Relaxed structures from a DFT study of the gas-phase silylation Ni(Me-amd)2 + Si2H6 → Ni(Me-amd)(SiH3) + SiH3N(C(CH3)(NCH3))(CH3); Me-amd: N,N'-dimethylacetamidinate

They can include metastable forms and fragments. Learned potentials proposed many of the starting structures.

A free molecule (4 C, 12 H, 2 N, 1 Ni and 1 Si atoms, triplet), relaxed in ωB97X-D3(BJ):
20
pbc="F F F"
Ni -1.02 1.296 0.631
C 1.191 -0.556 2.134
H 2.161 -0.487 1.608
H 1.219 0.157 2.97
H 1.111 -1.568 2.573
N 0.064 -0.239 1.287
C -0.199 -0.883 0.155
C 0.546 -2.096 -0.331
H -0.145 -2.815 -0.792
H 1.092 -2.592 0.481
H 1.272 -1.791 -1.102
N -1.17 -0.297 -0.542
C -1.503 -0.697 -1.89
H -2.293 -0.037 -2.275
H -1.892 -1.731 -1.934
H -0.646 -0.629 -2.586
Si -0.131 3.365 0.027
H 1.119 3.165 -0.769
H -1.031 4.201 -0.827
H 0.255 4.234 1.183

A free molecule (4 C, 12 H, 2 N, 1 Ni and 1 Si atoms, singlet), relaxed in ωB97X-D3(BJ):
20
pbc="F F F"
Ni -0.543 0.159 -1.555
C 2.394 -1.285 -1.071
H 2.258 -2.293 -0.637
H 2.552 -1.411 -2.152
H 3.325 -0.859 -0.657
N 1.256 -0.418 -0.859
C 0.816 -0.09 0.341
C 1.44 -0.474 1.655
H 0.798 -1.205 2.169
H 1.523 0.409 2.306
H 2.436 -0.913 1.521
N -0.313 0.618 0.255
C -1.195 0.885 1.364
H -0.651 1.342 2.209
H -1.71 -0.021 1.735
H -1.966 1.6 1.044
Si -2.685 0.851 -1.877
H -2.863 2.299 -1.542
H -3.64 0.12 -0.984
H -3.229 0.686 -3.265

The products' complex (8 C, 24 H, 4 N, 1 Ni and 2 Si atoms, singlet), relaxed in ωB97X-D3(BJ):
39
pbc="F F F"
Ni -0.818 -0.222 0.191
C 2.118 3.114 -0.033
H 1.562 3.876 0.535
H 2.075 3.403 -1.092
H 3.177 3.132 0.275
N 1.507 1.795 0.122
C 1.251 1.311 1.378
C 1.967 1.964 2.531
H 1.894 1.367 3.445
H 1.505 2.944 2.732
H 3.027 2.133 2.299
N 0.396 0.356 1.523
C 0.154 -0.273 2.819
H -0.448 -1.175 2.645
H -0.413 0.397 3.486
H 1.087 -0.575 3.321
C -2.73 -0.637 -2.194
H -2.087 -0.33 -3.042
H -3.35 0.23 -1.922
H -3.414 -1.426 -2.553
N -1.978 -1.06 -1.039
C -1.274 -2.191 -0.989
C -1.256 -3.222 -2.086
H -2.218 -3.262 -2.615
H -0.478 -2.958 -2.822
H -1.023 -4.219 -1.691
N -0.527 -2.239 0.102
C 0.517 -3.223 0.261
H 1.049 -3.031 1.206
H 1.273 -3.199 -0.548
H 0.122 -4.254 0.318
Si 1.284 0.852 -1.356
H 1.281 -0.599 -1.076
H 0.19 1.303 -2.24
H 2.547 1.156 -2.1
Si -1.77 1.78 0.065
H -3.209 1.72 0.488
H -1.169 2.841 0.949
H -1.818 2.42 -1.292

The products' complex (8 C, 24 H, 4 N, 1 Ni and 2 Si atoms, singlet), relaxed in ωB97X-D3(BJ):
39
pbc="F F F"
Ni 0.692 0.3 -0.261
C -3.199 1.08 1.88
H -4.172 0.652 1.591
H -3.013 0.792 2.923
H -3.263 2.179 1.844
N -2.104 0.581 1.048
C -2.094 0.873 -0.286
C -3.374 1.391 -0.889
H -4.22 0.734 -0.64
H -3.306 1.481 -1.977
H -3.595 2.389 -0.479
N -1.008 0.713 -0.968
C -0.965 0.925 -2.414
H -1.765 0.381 -2.94
H -1.032 1.997 -2.662
H -0.001 0.548 -2.778
C 0.69 -2.531 -1.937
H 0.349 -3.292 -1.207
H -0.187 -2.238 -2.535
H 1.399 -3.024 -2.627
N 1.249 -1.353 -1.317
C 2.288 -1.415 -0.503
C 3.113 -2.648 -0.243
H 2.723 -3.166 0.649
H 4.162 -2.388 -0.044
H 3.071 -3.346 -1.089
N 2.464 -0.263 0.144
C 3.382 -0.131 1.251
H 3.11 -0.764 2.118
H 3.384 0.912 1.594
H 4.416 -0.385 0.959
Si 0.791 2.318 0.648
H -0.499 2.894 1.162
H 1.22 3.297 -0.409
H 1.758 2.511 1.774
Si -0.804 -0.265 1.907
H -0.12 -1.278 1.067
H -1.607 -1.05 2.899
H 0.068 0.59 2.746

The products' complex (8 C, 24 H, 4 N, 1 Ni and 2 Si atoms, singlet), relaxed in ωB97X-D3(BJ):
39
pbc="F F F"
Ni -0.215 -0.522 -0.179
C -2.995 -0.36 1.016
H -4.015 -0.032 0.755
H -2.996 -1.457 1.063
H -2.748 0.02 2.023
N -2.022 0.055 0.025
C -1.768 1.377 -0.242
C -2.767 2.438 0.123
H -3.748 2.193 -0.312
H -2.456 3.428 -0.233
H -2.891 2.482 1.216
N -0.623 1.536 -0.818
C -0.134 2.827 -1.254
H -0.835 3.337 -1.938
H 0.07 3.503 -0.405
H 0.811 2.684 -1.798
C 2.199 -1.565 -1.684
H 3.103 -2.178 -1.523
H 1.508 -2.144 -2.311
H 2.482 -0.656 -2.244
N 1.531 -1.25 -0.437
C 2.129 -0.502 0.545
C 3.624 -0.356 0.593
H 4.098 -1.35 0.595
H 3.95 0.197 1.483
H 3.981 0.178 -0.301
N 1.261 0.005 1.355
C 1.628 0.796 2.51
H 2.344 0.278 3.171
H 0.724 1.002 3.102
H 2.066 1.769 2.224
Si -1.687 -1.211 -1.659
H -0.886 -2.075 -2.604
H -2.198 -0.143 -2.56
H -2.783 -2.109 -1.21
Si 0.106 -2.637 0.331
H -1.246 -3.104 0.817
H 0.967 -2.861 1.524
H 0.433 -3.592 -0.759
